DFT results

Hf3InGaN2 (P2/m) | r²SCAN | crystallographic density Dx: 11.45 g/cm³ | energy above the lowest-energy combination of other phases: 130 meV per atom | energy of cohesion: 5.98 eV atom⁻¹ | DOS(EF): 0.37 per eV per atom
tetragonal K₂PdSi₅S₁₂ (100) (P4/nbm) | r²SCAN | IP: 5.0 eV